Computed values

Compound	Symmetry	Theory	Result
Fe2 Mg1 O6 Pd1	R3	r2SCAN+U	main component Vzz of the EFG tensor at Mg 0.48 ×10²¹ V/m²; η of the EFG at Mg 0.00; abs(CQ) for Mg 2.29 MHz; highest nuclear quadrupole resonance frequency of magnesium 0.686 MHz
Ba2Al3O6F	P-1	r²SCAN	shear modulus G 44.3 GPa; modulus of elasticity in tension 113 GPa; Poisson coefficient 0.27; calculated density 4.27 g cm⁻³; B 81.3 GPa; universal anisotropy index A^U 0.12
Cs2 Hg1 Te2	I4/mmm	r2SCAN+rVV10 shifted to the HSE06 gap	refractive index extrapolated to infinite wavelength 2.01; ε_inf 4.04; 589 nm refractive index 2.15; long-wavelength Δn 0.561; refractive-index anisotropy at 589 nm 0.745; direct absorption edge (α = 1 μm⁻¹) 2.96 eV
Si1 Sn3 Ti5	P63/mcm	r²SCAN	reflectance at a wavelength of 450 nm 44 %; reflectance at a wavelength of 550 nm 46 %; reflectance at a wavelength of 633 nm 52 %; reflectance at a wavelength of 650 nm 53 %